Crystal & Symmetry & System & Functional & Result \\
\hline
InGaSSe & P-3m1 & +2.4% biaxial strain in the (0001) plane & PBE+D3(BJ) & lattice constant a 3.890 Å; lattice constant c 15.89 Å; density 4.713 g/cm³; mean distance to the nearest neighbour 2.534 Å; shortest distance from In to its first shell of neighbours 2.628 Å; longest distance from In to its first shell of neighbours 2.628 Å \\
Ni$_{3}$Al$_{5}$ & P4/mmm & (001)-plane biaxial strain: -2% & GGA-PBEsol & lattice constant a 3.761 Å; lattice constant c 7.110 Å; density 5.133 g/cm³; mean distance to the nearest neighbour 2.529 Å; shortest distance from Al to its first shell of neighbours 2.485 Å; longest distance from Al to its first shell of neighbours 2.695 Å \\
Hf2Ta3C5 & R-3m & +0.5% uniaxial strain along [1-100] & GGA-PBEsol & lattice constant a 3.199 Å; lattice constant c 39.02 Å; density 13.87 g/cm³; mean distance to the nearest neighbour 2.245 Å; shortest distance from C to its first shell of neighbours 2.228 Å; longest distance from C to its first shell of neighbours 2.304 Å \\
Hf$_{2}$Ni$_{2}$GeSi$_{3}$ & Pm & - & GGA-PBE & lattice constant a 5.527 Å; lattice constant b 3.699 Å; lattice constant c 6.427 Å; density 7.978 g/cm³; mean distance to the nearest neighbour 2.432 Å; β of the conventional cell 90.01 ° \\